Formula, Space group, System, Theory, Remark, Work function φ [eV]
Zr-Cd compound ZrCd₃, Pm3̄m, "(111) facet, 7.5 Å film", DFT-r2SCAN, -, 3.8
Ni-Au-Zn compound Ni₂AuZn, Pmmn, "(100) facet, 10.6 Å film", DFT-PBEsol, -, 5.1
AgCu, R-3m, "(11-20) surface, 8.3 Å film", WC, -, 4.4
Pt-Sn compound Pt₃Sn, P6₃/mmc, "(0001) facet, 9.2 Å film", DFT-PBEsol, -, 5.2
AgAs2, P21/c, "(001) surface, 7.7 Å film", r²SCAN+D3(BJ), -, 5.0
Pt3TeS4Se, -, "I substituting for S (site 1 of 2) in a sheet, 1 in 16", DFT-r2SCAN, doubtful, 4.3
Y-Ir-Ni compound Y₅Ir₄Ni, P4/mmm, "(110) facet, 9.4 Å film", GAM, -, 3.4
Ag3 Si1 Te4(110), Pmn2₁, 11.3 Å film, HSE03, -, 5.4